DFT results

1. Sr-Sn compound SrSn₅ in P6/mmm, keeping the SrIn₅ lattice: r²SCAN electronic DOS in a window of about ±0.2 eV centered on the Fermi energy 0.443 states/eV per atom
2. ordered In₀.₁₂₅Ga₀.₃₇₅Al₀.₅Sb in R3m: PBEsol frequency of the lowest Γ-point optical mode (negative values denote imaginary frequencies) 22.61 cm⁻¹
3. barium lead fluoride (BaPb₂F₆) in Immm: PBEsol atomic volume 17.8 Å³/atom
4. Ga4Al2N3P3 in C222: r2SCAN+rVV10 atomic volume 15.1 Å³/atom
5. zirconium vanadium carbide (ZrV₂C) in Cmcm: r²SCAN mass density 6.639 g/cc, avg. NN distance r_NN 2.279 angstrom, cell parameter a 3.171 angstrom, length of lattice vector b 9.246 angstrom, cell parameter along the c axis 6.999 angstrom, average Zr-site bond length (15 nearest neighbors) 2.866 angstrom
6. ordered LuTa₀.₅Nb₀.₅O₄ in I-4: r²SCAN enthalpy of formation -3.47 eV per atom
7. Ti-Ni-Pd compound Ti₂NiPd in P4mm: r²SCAN electronic DOS in a window of about ±0.2 eV centered on the Fermi energy 1.072 states/eV per atom, average Fermi velocity 2.200 10⁵ m/s
8. zinc selenide (ZnSe) in P3m1, (0001) in-plane biaxial strain of +1%: r²SCAN frequency of the lowest Γ-point optical mode (negative values denote imaginary frequencies) 26.26 cm⁻¹, ε_∞ (isotropic average) 6.367, n_avg (long-wavelength limit, mean over directions) 2.523; vs experiment: unstrained ZnSe (F-43m): electronic permittivity 5.7; unstrained ZnSe (phase not stated): refractive index 2.66 (single crystal, at 550 nm, cubic)
9. ScIn3BN5 in R3m: PET-MAD-S 1.6 (machine-learned potential) atomic volume 13.6 Å³/atom
10. HfPdGe in P-6m2: WC electronic DOS in a window of about ±0.2 eV centered on the Fermi energy 0.372 states/eV per atom, average Fermi velocity 5.647 10⁵ m/s
11. Hf-Rh-Ga compound Hf₂RhGa in P4/mmm: LDA (remark: doubtful: it includes the strain energy of another functional's geometry) enthalpy of formation -0.60 eV per atom
12. potassium lithium aluminum hydride (K₂LiAlH₆) in Fm-3m, pressurized to 4.5 GPa: r²SCAN atomic volume 10.5 Å³/atom
13. V4Pt in C2/m: PBEsol electronic DOS in a window of about ±0.2 eV centered on the Fermi energy 1.070 states/eV per atom, modulus of rigidity (Hill average) 78.39 GPa, E_VRH 211.0 GPa, isotropic Poisson ratio (VRH) 0.346, longitudinal acoustic velocity (polycrystalline average) 5.766 km/s, v_t (polycrystal) 2.801 km/s
14. hcp In in P63/mmc: LDA resistivity–mean free path product in the basal plane 8.072 10⁻¹⁶ Ω m², product of resistivity and electron mean free path along the c direction 6.563 10⁻¹⁶ Ω m²
15. L12 AlCu₃: PET-MAD-S 1.6 (machine-learned potential) atomic volume 12.1 Å³/atom
16. Fe2CoNi3 in P2/m, on the lattice of Fe2CoPt3: r²SCAN electronic DOS in a window of about ±0.2 eV centered on the Fermi energy 0.684 states/eV per atom, spin polarization around the Fermi energy -58.51 %, largest on-site spin moment 3.291 μ_B
17. Cd-Ti-Mo compound CdTi₂Mo in P4/mmm: LDA enthalpy of formation -0.18 eV per atom
18. CsIF₆ in R-3, (10-10) in-plane biaxial strain of +1%: G0W0+BSE binding energy E_bind of the lowest momentum-direct exciton 2.327 eV, first bright exciton energy E_X 5.104 eV, refractive index at λ = 589 nm from the Bethe–Salpeter equation 1.580
19. silver tin gallium fluoride (AgSnGaF₆) in P312, (11-20) in-plane biaxial strain of -1%: r²SCAN frequency of the lowest Γ-point optical mode (negative values denote imaginary frequencies) -54.95 cm⁻¹, ε_∞ (isotropic average) 2.908, n_avg (long-wavelength limit, mean over directions) 1.705
20. ErFe2Si2 in I4/mmm, +1% biaxial strain in the (001) plane: PBEsol+SOC largest on-site spin moment 2.451 μ_B, largest absolute orbital contribution to an atom's magnetic moment 3.287 μ_B
21. ordered In₁.₅Ga₀.₅BP₃ in P3m1: r2SCAN+D3(BJ) (remark: doubtful: it includes the strain energy of another functional's geometry) enthalpy of formation -0.07 eV per atom
22. Mg-Ag compound MgAg₅ in F-43m: HSE06 frequency of the lowest Γ-point optical mode (negative values denote imaginary frequencies) -33.73 cm⁻¹
23. cesium palladium telluride (Cs₂PdTe₂) in Immm: PBEsol directional harmonic mean hole mass ⟨1/m_h*⟩⁻¹ 0.629 m0
24. vanadium tungsten silicide (V₂WSi₆) in C222: r²SCAN frequency of the lowest Γ-point optical mode (negative values denote imaginary frequencies) 162.4 cm⁻¹
25. ordered Ba₀.₅Sr₀.₅O₂ in Cmmm, +1% (100) biaxial strain, out-of-plane dimension fixed: LDA theoretical bandgap 2.25 eV
26. barium yttrium palladium oxide (Ba₂YPdO₆) in Fm-3m: rev-vdW-DF2 (remark: doubtful: it includes the strain energy of another functional's geometry) enthalpy of formation -2.43 eV per atom
27. CaWO4 in I41/a, at 12 GPa: HSE06 frequency of the lowest Γ-point optical mode (negative values denote imaginary frequencies) 77.18 cm⁻¹
28. Zn₂KBSe₃Cl₂ in R32: DD-RSH-CAM theoretical bandgap 4.46 eV
29. Cu₃RbTeSe in P3m1: r²SCAN (remark: without LO-TO splitting) highest optical phonon frequency at Γ 314 cm⁻¹
30. AgCs₅O₂Te in P4/mmm: r²SCAN atomic volume 39.2 Å³/atom
31. Ru-Pt compound Ru₂Pt in P-6m2: r²SCAN (remark: without LO-TO splitting) highest optical phonon frequency at Γ 283 cm⁻¹
32. lanthanum hafnium niobium oxide (LaHfNbO₆) in P-31c, (0001) in-plane biaxial strain of -0.5%: r2SCAN+D3(BJ)-ATM (remark: without LO-TO splitting) highest optical phonon frequency at Γ 727 cm⁻¹